Calculations on Nb5Ir4Zn in P4/mmm with BEEF-vdW yield a N(E) within ~0.4 eV of E_F of 0.813 states/eV per atom. With DFT (LDA), we obtain for the point defect K_Sr in brownmillerite-type Sr2In2O5 (doped with 25% potassium) (remark: doubtful) a total spin moment m_s of the cell of 0.484 μB and a largest single-site spin moment (m_max) of 0.121 μB. With hybrid DFT (HSE06), we obtain for Co3Se4 in C2/m a net spin moment of 0.43 μ_B/atom. With DFT (PBEsol), we obtain for HgGa2Se2 in C2/m an electron effective mass of 0.12 m_e. With DFT (r2SCAN), we obtain for a Sc4CoPd2Zn(10-10) slab in R-3m (5.3 Å thick layer) a surface energy of 1.52 J/m^2. Calculations on an In4PAsSb2(11-20) slab in P3m1 (4.4 Å thick layer) with DFT (PBEsol) yield a CBM depth below vacuum of 3.65 eV. With DFT (PBEsol), we obtain for HfNb2TiO8 in Pm a lattice parameter a of 6.488 Å, a cell parameter along the b axis of 4.002 Å and a unit-cell parameter c of 8.397 Å. With r2SCAN+D3(BJ)-ATM, we obtain for a chalcopyrite CuBSe2(1 1 0) slab in I-42d (9.3 Å thick layer) a calculated E_g of 1.34 eV. Calculations on a TiNbSi4(1 1 0) slab in C2/m (10.2 Å thick layer) with r2SCAN+D3(BJ) yield a N(E) within ~0.2 eV of E_F of 0.418 states/eV per atom. Calculations on Co3NiPt4Se16 in P1 with r2SCAN+rVV10 yield a ρ of 8.234 g cm⁻³, an average distance from each atom to its closest neighbor of 2.403 Å, a lattice parameter a of 8.035 Å, a cell parameter along the b axis of 8.072 Å, a unit-cell parameter c of 8.835 Å and an average nearest-neighbor distance around Co (CN = 6) of 2.377 Å. With hybrid DFT (HSE06), we obtain for a Ba2Pt(11-20) slab in R-3m (13.5 Å thick layer) a calculated E_g of 0.00 eV. With HISS, we obtain for an Ag2CuAl2(11-20) slab in R3m (8.6 Å thick layer) a calculated E_g of 0.00 eV. Calculations on a TiPtNiZn(1 0 0) slab in I-4m2 (3.8 Å thick layer) with DFT (PBEsol) (remark: doubtful) yield an E_vac − E_F of 4.60 eV. With optB88-vdW, we obtain for the point defect I_Te in TaSiTe in P4/nmm (1 out of 8) a N(E) within ~0.4 eV of E_F of 0.471 states/eV per atom. Calculations on the point defect V_Hg⁰ (site 2 of 3) in CdHg3Zn2Te6 in Pm (24-atom supercell, referenced to the pure elements) with DFT (r2SCAN) yield a formation enthalpy of 1.60 eV. Calculations on the point defect N_S (next to 2 Mn and 1 Ni) in MnNiS4 in Imma (doped with 12.5% nitrogen) with DFT (r2SCAN) (remark: not the ground state; doubtful: the result may have an error that comes from the set-up or the analysis) yield a largest single-site spin moment (m_max) of 2.615 μB.